Within HSE, a Fe interstitial (Fe_i) in 2H-MoS2 in P63/mmc (remark: a lower state may be missing; less sure for a partly filled d or f shell; this method missed its lab check) is found to have a (2+/+) double donor level below the conduction band of 0.89 eV and a (+/0) donor level below the conduction band of 0.14 eV.
H_i in a-In-Sn-O (In:Sn = 5:1) (structure 3, 155 atoms per cell) was studied in HSE06 (relaxed in HSE06) (remark: a learned potential made the glass; not checked against measurements; the RPA puts such levels lower in energy), where its (+1/-1) CTL below the CBM (minimum-energy site for each charge, hydridic H only at -1) equals -1.34 eV and its trap depth below EC of the (+1/-1) level, with the energetically preferred site taken for each charge equals -0.81 eV.
Within HSE, O_i in a-In-Ga-Zn-O (In:Ga:Zn = 10:1:1) (at a site where it rests at charge 0 as a peroxide ion, with O bonded to Ga at 1.86 Å, In at 2.40 Å, and O bonded to Zn at 2.19 Å, In at 2.20 Å, In at 2.22 Å) (remark: a learned potential made the glass; not checked against measurements, and a related check on crystals missed; a single hole may be bound too weakly; one site in one model; a lower form exists) is found to have a (-/2-) double acceptor level below the conduction band of 0.75 eV and a (-/2-) double acceptor level above the valence band of 1.48 eV.
O_i in a-In-Zn-O (In:Zn = 5:1) (at a site where it relaxes in charge state 0 to a peroxide ion, with O–In bonds of 2.19, 2.20 and 2.64 Å on one O and 2.13 and 2.29 Å on the other) was studied in DD-PBE0 (remark: a learned potential made the glass; not checked against measurements, and a related check on crystals missed; a single hole may be bound too weakly; one site in one model; includes a lasting rearrangement of the glass; a lower form of another sort isn't counted), where its (0/-) acceptor level below the conduction band equals 0.38 eV.
Within HISS, an O vacancy in amorphous In-Sn oxide (In:Sn = 9:1) (mean over sites) (remark: a learned potential made the glass; not checked against measurements; some of its traps are shallow in r2SCAN, and may ionise in a larger cell; leaves out sites that trap nothing; at some sites another trap is over 1 eV lower) is found to have a (2+/0) transition level below the conduction band of -0.68 eV, an energy separation EC − ET for the +2/0 transition, each charge state having made any downhill hop of -0.80 eV and a trap depth of ε(+2/0) below the CBM, no hop between the two charge states of -0.29 eV.
O-site vacancy in an amorphous InGaZnO4 model cooled at 270 K/ps (site-averaged (5 sites), O site coordinated by 2 In + 1 Ga) was studied in HSE (remark: a learned potential made the glass; not checked against measurements; the RPA puts such levels lower in energy; some of its traps are shallow in r2SCAN, and may ionise in a larger cell), where its (2+/0) transition level below the conduction band equals 0.09 eV.
H_i in a-In-W-O (In:W = 14:1) (structure 3, 156 atoms per cell) was studied in r²SCAN (remark: a learned potential made the glass; not checked against measurements; the RPA puts such levels lower in energy; the trap may ionise in a larger cell), where its trap depth below EC of the (+1/-1) level, with the energetically preferred site taken for each charge equals -1.09 eV.
an O vacancy in amorphous In-Ga-Sn-Zn oxide (In:Ga:Sn:Zn = 2:1:1:2) (mean over sites) was studied in HSE (remark: a learned potential made the glass; not checked against measurements; the RPA puts such levels lower in energy; some of its traps are shallow in r2SCAN, and may ionise in a larger cell), where its (2+/0) transition level below the conduction band equals -0.37 eV, its energy separation EC − ET for the +2/0 transition, each charge state having made any downhill hop equals -0.56 eV and its trap depth of ε(+2/0) below the CBM, no hop between the two charge states equals -0.20 eV.
H_i in a-In-Si-Zn-O (In:Si:Zn = 3:1:2) (structure 2, 145 atoms per cell) was studied in HSE06 (relaxed in HSE06) (remark: a learned potential made the glass; not checked against measurements; the RPA puts such levels lower in energy), where its (+1/-1) CTL below the CBM (minimum-energy site for each charge, hydridic H only at -1) equals -0.68 eV and its trap depth below EC of the (+1/-1) level, with the energetically preferred site taken for each charge equals -0.52 eV.
Hf substituting for N in free-standing single-layer h-BN was studied in dielectric-dependent range-separated hybrid r2SCAN (remark: the same atoms are lower as another defect; the conduction band edge is a weakly bound state; such values missed their lab check), where its (+/0) donor level below the conduction band equals 5.10 eV and its (0/-) acceptor level below the conduction band equals 2.47 eV.
Within DD-RSH-CAM, a Sn-for-Ga substitution (Sn_Ga) in CuAu-I Ga0.5Al0.5As (chemically ordered alloy) (remark: not converged with the cell's size; a lower state may be missing; a charge may not be stable; this method missed its lab check) is found to have a (+/0) donor level below the conduction band of 0.10 eV and a (0/-) acceptor level below the conduction band of 0.01 eV.
a molecule of O2 occupying an interstice in an amorphous oxide of In and Ga in the atomic ratio 1:5 (next to a void, where at charge 0 it settles as molecular O2 in the triplet state, both O atoms lacking bonds to metal cations) was studied in HSE (remark: a learned potential made the glass; not checked against measurements, and a related check on crystals missed; one site in one model), where its (0/2-) transition level below the conduction band equals 1.03 eV, its (0/-) acceptor level below the conduction band equals 1.39 eV and its (-/2-) double acceptor level below the conduction band equals 0.67 eV.